When tetragonal MnFe6Co in P4/mmm is calculated with PBEsol, the computed band gap Eg is 0.00 eV.